Calculated properties

Calculations on Al8C2S7O [Cm] (+1.5% biaxial strain in the (010) plane) with DFT-HSE06 yield a theoretical minimum vertical band gap of 3.068 eV, a strain energy of 2.725 meV atom⁻¹ and an average in-plane stress (tensile positive) of 1.633 GPa.

With DFT (LDA), we obtain for Cd3Mg3S2Te4 [P3m1, No. 156] (remark: doubtful: it includes the strain energy of another functional's geometry) a formation energy of -0.71 eV atom⁻¹.